Computed values

Q: What does r2SCAN+U give for orthorhombic potassium vanadium oxide (KV4O10) in Cmcm?
A: The mean Bader basin volume (K) is 20.0 Å³, the mean Bader basin volume (V) is 6.8 Å³ and the mean Bader basin volume (O) is 14.6 Å³.

Q: What does r²SCAN give for monoclinic Sc-Zr-Ti compound ScZr4Ti in C2/c?
A: The mean Bader basin volume (Sc) is 14.6 Å³, the mean Bader basin volume (Zr) is 25.3 Å³ and the mean Bader basin volume (Ti) is 19.5 Å³.

Task: estimate the r²SCAN result for Y2ZrInC in P4/mmm.
Answer: mean Bader basin volume (Y) 16.4 Å³, mean Bader basin volume (Zr) 19.0 Å³, mean Bader basin volume (In) 40.5 Å³ and mean Bader basin volume (C) 17.8 Å³

Q: What does r²SCAN give for tetragonal MgSrSi2P4 in I-4?
A: The mean Bader basin volume (Sr) is 18.8 Å³, the mean Bader basin volume (Mg) is 7.7 Å³, the mean Bader basin volume (Si) is 8.8 Å³ and the mean Bader basin volume (P) is 32.3 Å³.

Q: What does r2SCAN+rVV10 give for monoclinic lead zirconium bromide (PbZrBr6) in C2/m?
A: The mean Bader basin volume (Pb) is 25.1 Å³, the mean Bader basin volume (Zr) is 12.8 Å³ and the mean Bader basin volume (Br) is 37.8 Å³.

Task: estimate the r2SCAN+rVV10 result for monoclinic C16H11NOS in Cc.
Answer: mean Bader basin volume (C) 10.5 Å³, mean Bader basin volume (H) 6.5 Å³, mean Bader basin volume (O) 17.1 Å³, mean Bader basin volume (N) 15.2 Å³ and mean Bader basin volume (S) 25.2 Å³

Task: estimate the r²SCAN result for orthorhombic Ca-Pd-In compound CaPdIn4 in Pmma.
Answer: mean Bader basin volume (Ca) 15.7 Å³, mean Bader basin volume (Pd) 22.3 Å³ and mean Bader basin volume (In) 26.0 Å³

Q: What does r²SCAN give for rhombohedral La-Ru-Pd-Ga compound LaRuPd2Ga4 in R-3m?
A: The mean Bader basin volume (La) is 23.9 Å³, the mean Bader basin volume (Ru) is 16.7 Å³, the mean Bader basin volume (Pd) is 19.9 Å³ and the mean Bader basin volume (Ga) is 15.4 Å³.

Q: What does r2SCAN+rVV10 give for monoclinic La6GeAs2S3 in C2/m?
A: The mean Bader basin volume (La) is 23.0 Å³, the mean Bader basin volume (Ge) is 35.0 Å³, the mean Bader basin volume (As) is 34.3 Å³ and the mean Bader basin volume (S) is 30.0 Å³.

Q: What does r²SCAN give for orthorhombic Tb2Se3 (terbium sesquiselenide) in Pnma?
A: The mean Bader basin volume (Tb) is 16.8 Å³ and the mean Bader basin volume (Se) is 30.0 Å³.

Task: estimate the r2SCAN+rVV10 result for cubic Sc-Bi compound Sc4Bi3 in I-43d.
Answer: mean Bader basin volume (Sc) 13.8 Å³ and mean Bader basin volume (Bi) 39.8 Å³

Task: estimate the r²SCAN result for hexagonal Zr-Rh-Ir-Ga compound Zr3RhIr2Ga3 in P-62m.
Answer: mean Bader basin volume (Zr) 13.3 Å³, mean Bader basin volume (Rh) 19.9 Å³, mean Bader basin volume (Ir) 23.9 Å³ and mean Bader basin volume (Ga) 15.3 Å³